Crystal, Space group, Theory, r2SCAN electron mean free path at 300 K [nm]
tetragonal W5Mo3, No. 123, "phonons alone in r2SCAN, at 300 K", 16.1
orthorhombic Ni3RhSi4, No. 31, "phonons alone in r2SCAN, at 300 K", 6.9
orthorhombic SrNiIn4, No. 63, "phonons alone in r2SCAN, at 300 K", 10.4
NbVC, P3m1, "phonons alone in r2SCAN, at 300 K", 10.0